Computed values

crystal	symmetry	system	theory	total spin-up minus spin-down population of the Ga atoms [electrons]	total spin-up minus spin-down population of the In atoms [electrons]	total spin-up minus spin-down population of the N atoms [electrons]	total spin-up minus spin-down population of the O atoms [electrons]	total spin-up minus spin-down population of the Sn atoms [electrons]	total spin-up minus spin-down population of the Zn atoms [electrons]
IGZO	P2/m	Sn-N pair (Sn<sub>Ga</sub>–N<sub>O</sub>), Ga and Zn ordered in rows, charge +1, spin 1/2, on the O site with 2 Ga and 2 Zn at a mean 2.03 Å, about C1 symmetry	HSE06	-0.01	0.00	0.83	0.16	-0.01	0.02